Within rev-vdW-DF2//r2SCAN+rVV10, the reaction [C2F3O2]* + MoO2Cl2 → Cl* + [C2F3O2]MoO2Cl* at a full inhibitor layer of CF3COOH (bound by CF3COOH + OH* → C2O2F3* + H2O; 3.6 per nm²), less one molecule per cell, on OH-terminated amorphous Al2O3 (7.2 OH nm⁻²) (1.11 nm² surface unit cell) (remark: not checked against measurements; one patch of a glass that a learned potential made; the slab has a lower form) is found to have a transition-state energy (relative to the separated reactants) of 0.67 eV and an activation barrier (from the adsorbed state) of 1.58 eV.
Within harmonic transition-state theory on RPBE//rev-vdW-DF2, the decomposition SiH3I* → SiH3* + I* over Ni-terminated δ-Ni2Si(100), indexed with b < a < c (remark: it probably has a faster way to split) is found to have a log10 of the forward rate constant in s⁻¹ (200 °C) of 9.2, a log10 of the forward rate constant in s⁻¹ (300 °C) of 9.8, a log10 of the forward rate constant in s⁻¹ (400 °C) of 10.3, a log10 of the backward rate constant in s⁻¹ (300 °C, per site at unit coverages) of 3.4 and a log10 of the reaction probability per collision from the gas (300 °C) of 0.0.
Within HSE, hydrogen interstitial defect in amorphous In-Ga-Zn oxide of metal composition In:Ga:Zn = 4:2:3 (average over samples, Fermi energy at the conduction band bottom, with respect to ½H2) (remark: a learned potential made the glass; not checked against measurements) is found to have a formation energy at the most stable site (charge +1) of -1.33 eV and a formation energy at the most stable site (charge -1, counting only the hydride at -1) of 0.59 eV.
Dicarbonyl(methylcyclopentadienyl)(nitrosyl)molybdenum adsorbed on a full inhibitor layer of acetic acid (bound by AcOH → C2H3O* + O* + ½ H2; 3.9 per nm²), less one molecule per cell, on clean Mo(110) surface (10 Pa gas pressure, 1.54 nm² cell) was studied in transition-state theory on r2SCAN+rVV10 (remark: not checked against measurements; with estimated vibrations), where its log10 of the equilibrium fractional coverage by the intact molecule, ignoring reactions (250 °C) equals 0.0.
Mo at the (21-31) twin boundary in hcp Ru (one solute atom per 0.93 nm²) was studied in GGA-PBEsol (remark: the same calculation in r2SCAN missed its lab check), where its segregation energy from a substitutional site in bulk Ru (negative if bound) (most stable site) equals -0.33 eV.
Within LAK, PdSn3 in Cmce (relaxed using the r2SCAN functional, b the shortest axis and a the longest) is found to have a ballistic conductance per area (across the (001) plane) of 0.348 ×10¹⁵ S/m², a ballistic conductance per area (across the (100) plane) of 0.365 ×10¹⁵ S/m², a ballistic conductance per area (across the (010) plane) of 0.386 ×10¹⁵ S/m², a ballistic conductance per area (across the (110) plane) of 0.404 ×10¹⁵ S/m², a ballistic conductance per area (across the (101) plane) of 0.371 ×10¹⁵ S/m² and a ballistic conductance per area (across the (011) plane) of 0.367 ×10¹⁵ S/m².
A surface N atom (bonded to H and 2 Si; 1.9 Å below the surface's top heavy atom; one of 3 alike) of amorphous Si2N2O with 1.7 NH2, 3.4 OH and 3.4 NH per nm² was studied in r2SCAN ΔSCF on r2SCAN+rVV10 geometries (remark: its lab check passed, but had no case like this; one small patch, and a learned potential made the glass; the surface is metastable, as it has a lower form), where its core-level N 1s binding energy (from the vacuum level, calibrated to one measured line) equals 402.54 eV, its core-level N 1s binding-energy shift (relative to the substrate's own line) equals 0.34 eV, its initial-state part of the N 1s shift (relative to the substrate's own line) equals -0.02 eV and its final-state (screening) part of the N 1s shift (relative to the substrate's own line) equals 0.36 eV.
Within PBEsol + Boltzmann transport with a constant relaxation time, half-Heusler MgCuSn (after r2SCAN structural relaxation) (remark: the same calculation in r2SCAN missed its lab check on Hall coefficients for a constant mean free path) is found to have an ordinary weak-field Hall coefficient at 295 K (negative if electron-like) of 1.80 ×10⁻¹⁰ m³/C.
Within rev-vdW-DF2, dissociation of adsorbed CH2 into adsorbed CH and an adsorbed H atom on Si-terminated PtSi(011) (axes b < a < c) (remark: not checked against measurements; the surface itself rearranges) is found to have a reaction energy (each species adsorbed separately) of 0.46 eV.
A free-standing 0.65 nm diameter [100] nanowire of CoSi in P213 (14 atoms per repeat, as Co7Si7) was studied in PBEsol on rescaled r2SCAN geometries (remark: this method missed its lab check on elements' work functions; partly reconstructed from the ideal cut), where its work function equals 4.73 eV.
An O atom (bonded to 1 In, 1 Ga and 2 Zn; 3.21 Å from the defect) at interstitial H (charge -1; as a hydroxyl; nearest metals Zn at 2.6 Å, Zn at 2.7 Å, In at 2.7 Å, In at 2.9 Å and Zn at 3.4 Å) in amorphous form of InGaZnO4 was studied in HSE06 on r2SCAN geometries (remark: such values missed their lab check; a learned potential made the glass; it may ionize in a larger cell; metals trap two of the electrons, and in HSE06 such forms are almost never as stable as charge +1), where its quadrupole coupling C_Q of ¹⁷O equals 3.70 MHz.
Within transition-state theory with Eckart tunneling on r2SCAN-D4//ωB97X-D3(BJ), the gas-phase ligand exchange Ru(C2H5)Cp(CO)2 + SiH3N(CH3)2 → Ru(N(CH3)2)Cp(CO)2 + SiH3CH2CH3 (remark: not checked against measurements; part of the path wasn't followed, so the barrier may be higher) is found to have a log10 of the rate constant in cm³ molecule⁻¹ s⁻¹ (100 °C, high-pressure limit) of -49.3, a log10 of the rate constant in cm³ molecule⁻¹ s⁻¹ (200 °C, high-pressure limit) of -42.4, a log10 of the rate constant in cm³ molecule⁻¹ s⁻¹ (300 °C, high-pressure limit) of -37.9 and a log10 of the rate constant in cm³ molecule⁻¹ s⁻¹ (400 °C, high-pressure limit) of -34.7.